Calculated properties

wurtzite ZnO [P63mc, hexagonal], substitutional Mo impurity at the Zn site, defect charge of +4 by HSE06 hybrid DFT (remark: rough, as an atom is too loosely held to be harmonic) => Mo–O stretching force constant for the nearest O atom 32.0 eV/Å², radial force constant kr between Mo and each of the 2nd to 4th closest neighbouring O atoms 30.0 eV/Å²